Simulation summary

1. GeS [Amm2], neutral Ge-on-S antisite (4-fold site), 24-atom cell: r2SCAN+rVV10 average outward movement of the atoms coordinating the defect site 0.010 Å, max. displacement of host atoms 0.160 Å
2. B11 TiAu [P4/nmm, no. 129], Bi at the Au position (Bi_Au), on 1 of 16 sublattice sites: DFT-PBEsol substitution energy 1.32 eV
3. MgPb2S3 [P-3m1], (11-20) surface, 12.0 Å film: DFT-HSE06 (remark: doubtful: the cells may differ in a second way, such as a distortion that only some of them made, so their differences needn't come from the stated change) VBM depth below vacuum 5.38 eV
4. Ca3LaZn8 [P3, no. 143]: HSE12s DOS near EF (about ±0.4 eV) 0.411 states/eV per atom